Calculated properties

At the DFT (r2SCAN) level, Ca2SnS4 (space group Pnma) shows a calculated minimum direct energy gap of 2.82 eV.
According to PBEsol+DMFT at 600 K with a fixed double counting, paramagnetic, trititanium pentoxide (space group C2/m) (double counting: fixed, kelvin: 600) has a DMFT-calculated electronic gap of the paramagnet of 0.0 eV, a mass renormalisation factor within DMFT of 1.3, a Sommerfeld constant per formula unit calculated within DMFT of 9.5 mJ/(mol K²), a maximum persistent local moment μ_loc (one Cartesian component, paramagnetic DMFT) of 0.1 μB and a largest DMFT instantaneous on-site magnetic moment (z component) of 1.32 μB.
At the DFT-PBE level, strontium orthotellurate (space group R-3) shows a heat of formation of -2.30 eV/atom.
According to r²SCAN+U+rVV10, Cu2MnBr6 (space group C2/m) has a calculated energy band gap of 0.00 eV.
According to DD-r²SCANH with spin-orbit coupling, red lead (space group C2/m) has a DD-r2SCANH minimum direct gap minus fundamental gap of 0.09 eV.
At the GW (G0W0@r²SCAN) level, ZnErAsO (space group P4/nmm) (remark: 4f levels left out) shows a calculated energy band gap of 2.06 eV.
According to DFT-PBE, Ti4Fe3Rh (space group Im-3m) has a ρ of 7.11 g/cc, an E_compound − E_competing phases of 25 meV atom⁻¹, an atomisation energy per atom of 5.68 eV/atom and a D(E_F) of 0.63 per eV per atom.
According to PBE0, manganese monochloride (space group R-3m) has a highest magnetic moment on any atom of 4.39 μB, a saturation magnetic polarisation J_s of 0.00 T and a FM stabilisation energy against the most favourable competing order of -331 meV per magnetic atom.